First-principles data

compound & symmetry & theory & result \\
\hline
Ge2PtY2 & C2/m, no. 12 & r²SCAN & 4d-projected electron count per Y site in the occupied bands 2.1; occupied Y 4d band center relative to the Fermi level -2.67 eV; 5d-projected electron count per Pt site in the occupied bands 8.9; occupied Pt 5d band center relative to the Fermi level -3.98 eV; 4s-projected electron count per Ge site in the occupied bands 1.4; occupied Ge 4s band center relative to the Fermi level -9.15 eV \\
Co2GaTi & P4/mmm, no. 123 & r²SCAN & 3d-projected electron count per Co site in the occupied bands 7.9; occupied Co 3d band center relative to the Fermi level -2.20 eV; 3d-projected electron count per Ti site in the occupied bands 2.9; occupied Ti 3d band center relative to the Fermi level -2.60 eV; 4s-projected electron count per Ga site in the occupied bands 1.2; occupied Ga 4s band center relative to the Fermi level -7.65 eV \\
Ge2MoNi9 & P4/mmm, no. 123 & r²SCAN & 4p-projected electron count per Ge site in the occupied bands 3.1; occupied Ge 4p band center relative to the Fermi level -5.14 eV \\
CuLa4Mn3O12 & P-1, no. 2 & r²SCAN+U & 5d-projected electron count per La site in the occupied bands 1.1; occupied La 5d band center relative to the Fermi level -4.21 eV; 4f-projected electron count per La site in the occupied bands 0.2; occupied La 4f band center relative to the Fermi level -3.27 eV; 3d-projected electron count per Cu site in the occupied bands 9.2; occupied Cu 3d band center relative to the Fermi level -4.32 eV \\
C11H7O3Re & P-1, no. 2 & r²SCAN+rVV10 & 5d-projected electron count per Re site in the occupied bands 5.7; Re 5d-band center vs. VBM (occupied states) -2.17 eV; 1s-projected electron count per H site in the occupied bands 0.6; H 1s-band center vs. VBM (occupied states) -5.83 eV; 2p-projected electron count per C site in the occupied bands 2.6; C 2p-band center vs. VBM (occupied states) -4.74 eV \\
TlCuMn2Cl6 & C2/c & r²SCAN+U+rVV10 & 6s-projected electron count per Tl site in the occupied bands 2.0; Tl 6s-band center vs. VBM (occupied states) -4.28 eV; 6p-projected electron count per Tl site in the occupied bands 0.8; 3d-projected electron count per Cu site in the occupied bands 9.8; Cu 3d-band center vs. VBM (occupied states) -0.44 eV; 3d-projected electron count per Mn site in the occupied bands 5.2 \\
C13H9ClN2O4 & P-1, no. 2 & r²SCAN+rVV10 & 2p-projected electron count per N site in the occupied bands 3.5; N 2p-band center vs. VBM (occupied states) -6.73 eV; 3p-projected electron count per Cl site in the occupied bands 5.0; Cl 3p-band center vs. VBM (occupied states) -3.24 eV \\
GeP4Rb2Zn3 & C222, no. 21 & r²SCAN & 4p-projected electron count per Ge site in the occupied bands 2.5; 3p-projected electron count per P site in the occupied bands 4.4; P 3p-band center vs. VBM (occupied states) -2.43 eV \\